Within r²SCAN, Sr2LaNbO6 [P21/c] is found to have a static dielectric constant of 40.3. Experiment gives Sr(La0.5Nb0.5)O3 (alloy, P21/c) a static permittivity of 37 (ceramic, microwave). Within r²SCAN+U and HSE06, MnPdTeO6 [P-31c] is found to have a static dielectric constant of 11.8. ZnBeSe2 [Cm] was studied in r²SCAN, where its static dielectric constant equals 8.6. Within r²SCAN+U+rVV10 and HSE06, Co(PF6)2 [P-1] is found to have a static dielectric constant of 4.2. Within r²SCAN, Pb2MoO5 [C2/m] is found to have a static dielectric constant of 20.1. Mn3CrO6 [R-3] was studied in r²SCAN+U and HSE06, where its static dielectric constant equals 20.3. Sr5V3O12Cl [P63/m] was studied in r²SCAN, where its static dielectric constant equals 10.8. Within r²SCAN, Ba2(NO3)(OH)3 [P-62m] is found to have a static dielectric constant of 8.8. Sr2YCu2CoO7 [Ima2] was studied in r²SCAN+U and HSE06, where its static dielectric constant equals 15.1. Within r²SCAN and r²SCAN+rVV10, MgZnTeSe [R3m] is found to have a static dielectric constant of 8.4. Within r²SCAN and PBEsol+U, Cu4FeGe2S7 [C2] is found to have a static dielectric constant of 13.2. Ba(VO)2(PO4)2 [P21/c] was studied in r²SCAN+U and HSE06, where its static dielectric constant equals 8.8. belovite-type NaSr3Gd(PO4)3F was studied in r²SCAN and HSE06, where its static dielectric constant equals 9.4. Li2O2 [C2/m] was studied in r²SCAN, where its static dielectric constant equals 6.5. Within r²SCAN, TbSF [P4/nmm] is found to have a static dielectric constant of 15.1. Ba2SeO5 [I4mm] was studied in r²SCAN, where its static dielectric constant equals 10.4.